First-principles data

Q: What does r²SCAN give for monoclinic RhSb$_2$(100) surface in P2$_1$/c (outermost layer Sb, subsurface Rh)?
A: The outward shift δz of outer Sb atoms with respect to mid-slab is -0.13 angstrom.

Task: estimate the r²SCAN result for the (100) surface of Sr3AlO4F in I4/mcm (ending in Sr over 2 O) (remark: The ionisation energy lies outside the usual range, so it may be wrong; The electron affinity lies outside the usual range, so it may be wrong).
Answer: outward shift δz of outer Sr atoms with respect to mid-slab -0.26 angstrom

Q: What does r²SCAN give for hexagonal Sn$_2$PtLa$_6$(10$\bar{1}$0) surface in P$\bar{6}$2m (outermost layer half a plane of La$_2$Pt, subsurface La)?
A: The outward shift δz of outer Pt atoms with respect to mid-slab is -0.77 angstrom.

Q: What does r²SCAN give for orthorhombic FeScB$_4$(100) surface in Pbam (outermost layer B (out of ScFeB), subsurface B, ScFe (out of ScFeB) and B)?
A: The outward shift δz of outer B atoms with respect to mid-slab is -0.30 angstrom.

Q: What does r²SCAN give for orthorhombic IrZr(021) surface in Cmcm (outermost layer IrZr, subsurface Zr)?
A: The outward shift δz of outer Zr atoms with respect to mid-slab is -0.32 angstrom and the outward shift δz of outer Ir atoms with respect to mid-slab is -0.18 angstrom.

Q: What does r²SCAN give for the (10-11) surface of La5Si3O13 in P63/m (ending in half a plane of O over La, O, half a plane of O and LaSiO)?
A: The outward shift δz of outer O atoms with respect to mid-slab is -0.17 angstrom.

Q: What does r²SCAN+rVV10 give for the (10-17) surface of BiSiTe3 in R-3 (ending in Te over Te (out of SiTe), Si (out of SiTe), BiTe and Te)?
A: The outward shift δz of outer Te atoms with respect to mid-slab is -0.05 angstrom.

Q: What does r²SCAN give for tetragonal AgPd$_2$(101) surface in I4/mmm (outermost layer Pd, subsurface Ag)?
A: The outward shift δz of outer Pd atoms with respect to mid-slab is -0.15 angstrom.

Q: What does r²SCAN give for the (110) surface of NiPt4 in I4/m (ending in half a plane of Ni over Pt)?
A: The outward shift δz of outer Ni atoms with respect to mid-slab is -0.31 angstrom.

Q: What does r²SCAN give for the (10-1) surface of Fe7Al12 in P-1 (ending in Al over Al, FeAl2, Al, Fe5Al2, Al, FeAl2, Al, Al, Al and FeAl3)?
A: The outward shift δz of outer Al atoms with respect to mid-slab is -0.24 angstrom.

Q: What does r²SCAN give for the (110) surface of Ca2Nb2O7 in Cmc21 (ending in CaO over O)?
A: The outward shift δz of outer Ca atoms with respect to mid-slab is -0.10 angstrom and the outward shift δz of outer O atoms with respect to mid-slab is 0.01 angstrom.

Task: estimate the r²SCAN result for rhombohedral SrB$_2$S$_4$(01$\bar{1}$2) surface in R$\bar{3}$ (outermost layer S, subsurface SrB).
Answer: outward shift δz of outer S atoms with respect to mid-slab 0.05 angstrom